fluorinated monoclinic HfO2(001), with 7.6 bridging F per nm², N atom (bonded to 2 C, and to Hf of the surface) of intact adsorbed pyridine, coverage 0.95 per nm² by PBEsol ΔSCF on r2SCAN+rVV10 geometries (remark: its lab check passed, but had no case like this; one of several forms of this termination; the surface is metastable, as it has a lower form) -> N 1s binding energy (referenced to the vacuum level of the adsorbate-free surface, calibrated to one measured line) 405.62 eV